First-principles data

rev-vdW-DF2 predicts that Fe1 Ni6 Pd2 (C2/m) has a DOS within ~0.2 eV of EF of 1.158 states/eV per atom, a spin polarization ratio near the Fermi energy of -70.83 % and a largest on-site spin moment of 2.903 Bohr magnetons. HSE06 hybrid DFT gives the (001) facet of Co4 Fe1 Ni4 (I4/mmm) (slab thickness = 5.2 Å) a DOS within ~0.2 eV of EF of 0.242 states/eV per atom, a spin polarization ratio near the Fermi energy of 21.83 % and a largest on-site spin moment of 3.424 Bohr magnetons. rev-vdW-DF2 gives the (110) facet of Al1 Cu1 Rh2 (Fm3̄m) (slab thickness = 10.4 Å) (remark: doubtful) a DOS within ~0.2 eV of EF of 0.948 states/eV per atom. r2SCAN meta-GGA predicts that the (110) facet of Au1 Mg3 Pd1 (Cmcm) (slab thickness = 9.0 Å) (remark: doubtful) has a DOS within ~0.2 eV of EF of 0.396 states/eV per atom.